Simulation summary

MnFeCoSi (F-43m) by PBEsol+DMFT -> largest long-lived d-shell local moment in the paramagnetic state 3.004 μB, largest instantaneous d-shell magnetic moment 3.272 μB
RuSb (Pnma, no. 62) by rev-vdW-DF2 -> mean density of states in a window of roughly ±0.4 eV centred on EF 0.870 states/eV per atom
PtWTa2 (Ama2, no. 40) by HSE06 hybrid DFT -> mean density of states in a window of roughly ±0.4 eV centred on EF 0.647 states/eV per atom
Cd2SnPbAs2Sb2 (C2) by DFT (PBEsol) -> V/N 31.8 Å³/atom